Formula	Symmetry	Case	Functional	Remark	Inverse-square step repulsion constant A (A/w² contribution to the step energy per length at separation w) [meV Å]
RuAl intermetallic	Pm-3m, No. 221	[001]-oriented step edge on the (110) face, unreconstructed, monatomic height	DFT (PBEsol)	not checked against measurements; fitted to a few narrow terraces	761
Cu	Fm-3m, No. 225	[011]-oriented step edge on the (100) face, unreconstructed, monatomic height	LDA on rescaled PBEsol geometries	not checked against measurements; fitted to a few narrow terraces	163
Ru	P63/mmc	step along [0001] on the (10-10) surface, unreconstructed, one layer high	LDA on rescaled PBEsol geometries	not checked against measurements; fitted to a few narrow terraces	259
Ta	Im-3m, No. 229	[1-10]-oriented step edge on the (110) face, unreconstructed, monatomic height	DFT (PBEsol)	not checked against measurements; not resolved from the numerical error	41
Rh	Fm-3m	open step along [11-2] on the (111) surface, unreconstructed, one layer high	r2SCAN+rVV10 on rescaled PBEsol geometries	not checked against measurements; run without spin, though a magnetic state lies lower; not resolved from the numerical error	303
W	Im-3m	step along [1-10] on the (110) surface, unreconstructed, one layer high	r2SCAN+rVV10 on rescaled PBEsol geometries	not checked against measurements; not resolved from the numerical error	-174
NiAl intermetallic	Pm-3m, No. 221	step along [010] on the Al-terminated (100) surface, unreconstructed, monatomic height	RPBE on rescaled PBEsol geometries	not checked against measurements; not converged with the slab's thickness or the k-mesh; the unreconstructed terrace may be unstable against steps; fitted to a few narrow terraces	653